{"formula": "Mn2FeSi", "sg": "No. 216", "case": "in the Mn2FeGe lattice", "xc": "DFT (PBEsol)", "remark": "doubtful", "magnetic moment [μB/atom]": 0.50}
{"formula": "Cs2Li2SeTe", "sg": "P4mm", "xc": "AM05", "mean atomic volume [Å^3/atom]": 32.0}